tetragonal manganese iron sulfide (MnFe₃S₄) [P-42m] / DFT (r2SCAN) / volume 19.6 Å³/atom
monoclinic lead tin zinc telluride (PbSn₂ZnTe₄) [P2/m] / PET-OMat-S (machine-learned potential) / lowest optical phonon at the zone centre (negative if imaginary) -59.22 cm⁻¹
tetragonal intermetallic Hf₂RhPd₃ [P4mm] / DFT (r2SCAN) / density 12.97 g/cm³ / mean distance to the nearest neighbour 2.751 Å / lattice constant a 3.352 Å / lattice constant c 8.878 Å / mean distance from the Pd site to its 10 nearest neighbours 2.838 Å
rhombohedral lanthanum thallium sulfide (LaTlS₂) [R-3m] / DFT (r2SCAN) / hole mass (harmonic mean over directions) 0.435 m_e
hexagonal zirconium nickel germanide (Zr₆NiGe₂) [P-62m] / GAM / volume 19.8 Å³/atom
CSe2 [P42/mnm], at 4 GPa / DFT (r2SCAN) (remark: doubtful) / hole mass (harmonic mean over directions) 0.523 m_e
TiNi2In [P4/mmm] / DFT (r2SCAN) / density of states within about 0.2 eV of the Fermi level 0.554 states/eV per atom / mean Fermi velocity 3.535 10⁵ m/s
trigonal Cs₂SO₃ [P-3m1] / PET-OMAD-S (machine-learned potential) / bulk modulus 19 GPa
rhombohedral intermetallic CoPd₅ [R32], at 6 gigapascals / MS-PBEl / density of states within about 0.2 eV of the Fermi level 1.208 states/eV per atom / spin polarisation near the Fermi level -71.74 % / largest spin moment on one atom 2.318 μB
rhombohedral SnSi₇C₂Ge₆ [R3m], (0001) plane strained biaxially by -0.8% / rev-vdW-DF2 / computed band gap 0.00 eV
Ta5Au7 [C2/m] / MACE-MPA-0 (machine-learned potential) / volume 17.4 Å³/atom
trigonal intermetallic Ni₅Ag₃In₄ [P3m1], uniaxial strain ε = +3% along [11-20] / MACE-MPA-0 (machine-learned potential) / energy relative to the unstrained cell 0.763 meV/atom / uniaxial stress, positive in tension 0.974 GPa